Simulation summary

| crystal | symmetry | case | theory | remark | result |
|---|---|---|---|---|---|
| MgAl2Se4 | R-3m | - | r²SCAN+D3(BJ) | without LO-TO splitting | highest zone-center phonon frequency 483 cm-1 |
| CaMg2Bi2 | P-3m1 | -1.5% biaxial strain in the (0001) plane | DFT (r2SCAN) | without LO-TO splitting | highest zone-center phonon frequency 243 cm-1 |
| B1 gallium(III) nitride | - | +1.5% (110) biaxial strain | TM | - | energy relative to the unstrained cell 5.207 meV/atom; mean in-plane stress, positive in tension 6.215 GPa |
| AuCu2Se4V | No. 111 | - | DFT (LDA) | - | calculated smallest direct gap 0.895 eV |
| potassium hexafluorotantalate(V) | No. 225 | - | HSE06+BSE | - | binding energy of the lowest direct exciton 4.854 eV; energy of the lowest bright exciton 4.559 eV; refractive index at 589 nm with excitons 1.404 |
| LaNaO4Zr | No. 129 | - | DFT (r2SCAN) | - | mean electron effective mass 0.99 m_e |
| BrCl5Cs2Po | No. 107 | +3% (100) biaxial strain | DFT (PBEsol) | - | volume 34.7 Å³/atom |
| CaCu2ScSi2 | No. 164 | keeping the CaScCu2Ga2 lattice | DFT (r2SCAN) | - | phonon-limited resistivity at 300 K 24.8 μΩ cm |
| half-Heusler GeHfPt | - | - | DFT (PBEsol) | - | lowest optical phonon at the zone centre (negative if imaginary) 173.3 cm⁻¹; birefringence (extraordinary less ordinary index) 0.000 |
| Ag4C2OS5 | No. 1 | - | HSEsol | - | mean electron effective mass 0.71 m_e |
| Au3Cu5 | Cmmm | at 9 GPa | DFT (r2SCAN) | - | calculated band gap 0.00 eV |
| Be2Br3I | No. 8 | keeping the Be2Cl3I lattice | PET-MAD-S 1.6+D3(BJ) (machine-learned potential) | - | lowest optical phonon at the zone centre (negative if imaginary) 59.31 cm⁻¹ |
| C3MoSi2 | No. 119 | - | DFT (PBEsol) | - | density 4.657 g/cm³; mean distance to the nearest neighbour 1.915 Å; lattice constant a 3.098 Å; lattice constant c 13.98 Å; mean distance from the Mo site to its 4 nearest neighbours 2.034 Å |
| B2NNi2Sr | No. 139 | - | MS2 | - | volume 11.2 Å³/atom |
| BaSrIn4O8 | Pm | - | DFT (r2SCAN) | - | mean electronic relative permittivity 3.860; long-wavelength refractive index (mean over directions) 1.965 |
| CHfNV | No. 187 | keeping the HfNbCN lattice | DFT (r2SCAN) | doubtful: the average over energy may be far from the value at the Fermi level itself, and can even change the other way | density of states within about 0.2 eV of the Fermi level 0.218 states/eV per atom |